First-principles data

At the r²SCAN with HSE06 band edges level, niobium diboride/3C-SiC (110) (remark: this method failed its lab check) shows an electron Schottky barrier of 0.80 eV and a hole Schottky barrier of 1.42 eV.

According to r²SCAN with HSE06 band edges, europium/cadmium selenide (0001) (remark: this method failed a lab check: a barrier's change between two contacts on one III–V crystal; this method failed a lab check: a barrier's change between two nitrides or other such compounds on Si or Ge) has an electron Schottky barrier of -0.47 eV and a hole Schottky barrier of 1.88 eV.

At the r²SCAN+rVV10 with HSE06 band edges level, copper germanium sulfide (010) [Cc] contacted by ZrW2 (110) [Fd-3m] (remark: this method failed a lab check: a barrier's change between two metals on one substrate) shows an electron Schottky barrier of 0.24 eV and a hole Schottky barrier of 0.99 eV.

According to r²SCAN+rVV10 with HSE06 band edges, the lead (100)–single-layer hafnium diselenide interface (remark: this method failed a lab check: a barrier's change between two contacts, against spectra) has an electron Schottky barrier of 0.211 eV and a hole Schottky barrier of 0.925 eV.

According to r²SCAN with HSE06 band edges, PdGe on Ga2AsSb(001) (remark: this method failed a lab check: a barrier's change between two contacts on one III–V crystal; this method failed a lab check: a barrier's change between two nitrides or other such compounds on Si or Ge) has an electron Schottky barrier of 0.22 eV and a hole Schottky barrier of 0.19 eV.

According to r²SCAN with HSE06 band edges, Y5Sn3 on InAs(001) (remark: this method failed its lab check) has an electron Schottky barrier of -0.49 eV and a hole Schottky barrier of 0.74 eV.

According to r²SCAN+rVV10 with HSE06 band edges, CuZn (110) on top of ilmenite-type zinc metatitanate (0001) has an electron Schottky barrier of 1.97 eV.

According to r²SCAN+rVV10 with HSE06 band edges, monolayer MoS2 on Rh(111) (remark: this method failed a lab check: a barrier's change between two contacts, against spectra) has an electron Schottky barrier of 0.869 eV and a hole Schottky barrier of 1.208 eV.

According to r²SCAN+rVV10 with HSE06 band edges, P6/mmm YCo5(10-10) on R-3 CaMgC2O6(10-14) (remark: this method failed a lab check: a barrier's change between two metals on one substrate) has an electron Schottky barrier of 1.96 eV and a hole Schottky barrier of 5.24 eV.

At the r²SCAN+rVV10 with HSE06 band edges level, Cmcm TiSi2(010) on I-42d CuAlTe2(110) (remark: this method failed a lab check: a barrier's change between two metals on one substrate) shows an electron Schottky barrier of 1.35 eV and a hole Schottky barrier of 0.76 eV.

According to r²SCAN+rVV10 with HSE06 band edges, P42/mnm RuO2(101) on I-43m Li3NbO4(110) (remark: this method failed a lab check: a barrier's change between two metals on one substrate) has an electron Schottky barrier of 2.96 eV and a hole Schottky barrier of 2.53 eV.

According to r²SCAN+rVV10 with HSE06 band edges, Pt3Sn (111) on top of molybdite-type molybdenum trioxide (100) has an electron Schottky barrier of 0.39 eV.

At the r²SCAN+rVV10 with HSE06 band edges level, CuPd (110) on top of zircon-type hafnium silicate (100) shows an electron Schottky barrier of 2.93 eV.

According to r²SCAN+rVV10 with HSE06 band edges, silica (10-10) [P3_221] contacted by niobium gallium carbide (0001) [P6_3/mmc] (remark: this method failed a lab check: a barrier's change between two metals on one substrate) has an electron Schottky barrier of 2.71 eV and a hole Schottky barrier of 5.15 eV.

At the r²SCAN with HSE06 band edges level, Ti2Pd/gallium arsenide (110) (remark: this method failed its lab check) shows an electron Schottky barrier of 0.38 eV and a hole Schottky barrier of 0.85 eV.

At the r2SCAN level, the interface between NiSi(100) and Si(111) (remark: an idealized interface; this method failed its lab check) shows an electron SBH of 0.28 eV and a hole barrier height of 0.49 eV.

At the r²SCAN+rVV10 with HSE06 band edges level, hafnium oxide (100) [P4_2/nmc] contacted by hafnium diboride (10-11) [P6/mmm] (remark: this method failed a lab check: a barrier's change between two metals on one substrate) shows an electron Schottky barrier of 1.86 eV and a hole Schottky barrier of 4.44 eV.

At the r²SCAN+rVV10 with HSE06 band edges level, the antimony (01-12)–single-layer WSi2N4 interface (remark: this method failed a lab check: a barrier's change between two contacts, against spectra) shows an electron Schottky barrier of 1.049 eV and a hole Schottky barrier of 1.645 eV.

At the r²SCAN with HSE06 band edges level, ErSi on Si(001), with segregated Ba (remark: this method failed its lab check; 4f levels left out) shows an electron Schottky barrier of 0.44 eV and a hole Schottky barrier of 0.68 eV.

According to r²SCAN with HSE06 band edges, HfPd3/SiGe (110) (remark: this method failed its lab check) has an electron Schottky barrier of 0.53 eV and a hole Schottky barrier of 0.50 eV.

At the r²SCAN with HSE06 band edges level, YRh2/Ga2AsP (001) (remark: this method failed its lab check) shows an electron Schottky barrier of 0.78 eV and a hole Schottky barrier of 1.03 eV.

At the r²SCAN+rVV10 with HSE06 band edges level, ruthenium aluminide (110) on top of X2 oxyorthosilicate-type yttrium orthosilicate (001) shows an electron Schottky barrier of 3.22 eV.

At the r²SCAN with HSE06 band edges level, NbPt2/aluminum phosphide (001) (remark: this method failed its lab check) shows an electron Schottky barrier of 0.86 eV and a hole Schottky barrier of 1.40 eV.

At the r²SCAN with HSE06 band edges level, VPt3 on SiGe(110) (remark: this method failed its lab check) shows an electron Schottky barrier of 0.89 eV and a hole Schottky barrier of 0.15 eV.

At the r²SCAN with hybrid band edges level, amorphous Ta0.9Hf0.1O2.45 on Si3Ge (remark: a learned potential made the glass; this method failed its lab check) shows a conduction-band offset (Ta0.9Hf0.1O2.45 minus Si3Ge) of 0.896 eV and a valence-band offset (Si3Ge minus Ta0.9Hf0.1O2.45) of 3.814 eV.

According to r²SCAN with HSE06 band edges, Ti5Si3 on GaN(10-10) (remark: this method failed its lab check) has an electron Schottky barrier of 0.77 eV and a hole Schottky barrier of 2.38 eV.

According to r²SCAN+rVV10 with HSE06 band edges, CuZn (110) on top of titanium dioxide (101) (anatase type) has an electron Schottky barrier of 0.15 eV.

At the r²SCAN with HSE06 band edges level, ScCu on 3C-SiC(110) (remark: this method failed its lab check) shows an electron Schottky barrier of 0.54 eV and a hole Schottky barrier of 1.68 eV.

According to r²SCAN with HSE06 band edges, Nb3Te/silicon (111) (remark: this method failed its lab check) has an electron Schottky barrier of 0.66 eV and a hole Schottky barrier of 0.46 eV.

At the r²SCAN with HSE06 band edges level, trinickel silicide/silicon (111), with N segregated at the interface (remark: this method failed its lab check) shows an electron Schottky barrier of 0.59 eV and a hole Schottky barrier of 0.53 eV.

According to r²SCAN with HSE06 band edges, Au2Bi/diamond (001) (remark: this method failed its lab check) has an electron Schottky barrier of 4.23 eV and a hole Schottky barrier of 1.07 eV.

According to r2SCAN, Sn in place of Si at the interface of TiSi(010) on Si(110) (1.59×10¹⁴ per cm²) (remark: an idealized interface; this method failed its lab check) has an electron SBH of 0.35 eV and a hole barrier height of 0.43 eV.